When CsCrH3 (I4/mcm) is calculated with r2SCAN+rVV10, the maximum local magnetic moment is 2.78 μ_B, the μ_0M_s is 0.00 T and the magnetic energy difference ΔE = E_other − EFM (lowest-energy other order) is -56 meV per magnetic atom.
When Hg9O (R-3m) is calculated with r2SCAN meta-GGA, the magnetic moment is 0.00 Bohr magnetons per atom.
When CdI2-type rhodium ditelluride is calculated with isotropic Eliashberg theory in r2SCAN, the isotropic Eliashberg Tc (r2SCAN) is 4.0 K. In the lab, RhTe2 (pyrite type, Pa-3) shows a superconducting temperature of 1.51 K (low-temperature modification).
When Mg3NiPd2Sn3 (I-4m2, no. 119) is calculated with r2SCAN meta-GGA, the V/N is 20.1 Å3/atom.
When Ag3IBr3Cl (C2/m, no. 12) is calculated with r2SCAN+rVV10, the Vzz(Cl) is 39.09 10²¹ V/m², the asymmetry parameter of the electric field gradient at the chlorine site is 0.04, the ν_NQR(³⁵Cl) is 38.62 MHz and the ³⁵Cl quadrupolar coupling constant CQ is 77.23 MHz.
We ran Boltzmann equation in PET-MAD, on a structure that the potential relaxed and DFT didn't, with Lu's mass set to 45 on LuScP2O8 (P2/c) (temperature: 300, mass of: Lu, mass: 45.0) and found that its relative coherence contribution to the lattice thermal conductivity at 300 K (BTE, machine-learned potential, mass of one element modified) is 6 %, its 4ph share of the total scattering rate of heat-carrying phonons at 300 K (phonon BTE with an ML potential, mass substitution on one element) is 5 % and its mean free path Λ50 at which the normalized cumulative κ_lat reaches 0.5 (BTE with an ML potential, one element's mass modified, T = 300 K) is 28.1 nm.
We ran r2SCAN meta-GGA on Nb2SnC MAX phase (P63/mmc) and found that its formation energy is -0.49 eV/atom.
We ran r2SCAN+U on Li5VO2F4 (P31m, no. 157) and found that its mass per unit volume is 3.32 g cm⁻³ and its formation energy with respect to competing phases is 46 meV/atom.
We ran r2SCAN meta-GGA on VGaAl2 (I4/mmm, no. 139) and found that its V/N is 14.4 Å3/atom.
When Rh2O3 (Pbcn) is calculated with r2SCAN meta-GGA, the relative coherence contribution to the lattice thermal conductivity at 300 K (BTE, r2SCAN) is 1 %, the max/min LTC anisotropy at 300 K (DFT-r2SCAN + BTE) is 1.18, the smallest eigenvalue of the κL tensor at 300 K (r2SCAN-BTE) is 43.87 W/m-K, the average phonon broadening relative to mode frequency at 300 K from the BTE with the r2SCAN functional is 0.4 %, the lattice thermal conductivity along the most conductive direction at 300 K (BTE, r2SCAN) is 51.84 W/m-K and the Λ at κ_cum/κL = 0.5 (r2SCAN phonon BTE, 300 K) is 125.2 nm.
We ran r2SCAN meta-GGA on CsPbF3 (R3c) (remark: without LO-TO splitting) and found that its top zone-centre optical mode is 410 cm^-1.
When YTh2S (R3m) is calculated with r2SCAN meta-GGA, the magnetic moment is 0.00 Bohr magnetons per atom.